DFT results

Crystal	Symmetry	Case	Theory	Remark	Result
HfTe (11-20)	P-6m2	9.2 Å film	WC+SOC	-	WF 3.73 eV
Y₈FeGa₂ (1 1 0)	C2/m	9.5 Å film	WC	doubtful: it includes the strain energy of another functional's geometry	surface energy per unit area 1.17 J/m^2